Simulation summary

| crystal | symmetry | method | surface energy [J/m²] |
|---|---|---|---|
| Lu2In2Te3Se(01-18) slab | R3m, No. 160 | r²SCAN | 0.34 |